DFT results

[PBEsol] Pd8Fe in I4/mmm: magnetic moment per atom = 0.63 Bohr magnetons per atom
[HSE06] Ni8PtFeMn2 in Cm, (100)-plane biaxial strain: -0.8%: magnetic moment per atom = 1.42 Bohr magnetons per atom
[PBEsol+SOC] PrNi5 in P6/mmm, +2.4% biaxial strain in the (0001) plane (remark: doubtful): magnetic moment per atom = 0.04 Bohr magnetons per atom
[LDA] Mn3B in Pnma (remark: doubtful): magnetic moment per atom = 0.15 Bohr magnetons per atom
[PBEsol] TiMnIrRu in P-43m: magnetic moment per atom = 1.00 Bohr magnetons per atom
[vdW-DF] Cu10Ni5Co in Cmmm: magnetic moment per atom = 0.16 Bohr magnetons per atom
[LDA] Co2PtSc in P4/mmm, uudd state: magnetic moment per atom = 0.00 Bohr magnetons per atom
[r2SCAN] Ga3Co4Mn in Pmmm, (100)-plane biaxial strain: +1.6% (remark: doubtful): magnetic moment per atom = 0.63 Bohr magnetons per atom